Simulation summary

Task: estimate the r²SCAN+rVV10 result for CsCl-type RuSi in Pm-3m.
Answer: D(E) averaged from about 0.4 eV below to about 0.4 eV above E_F 0.133 states/eV per atom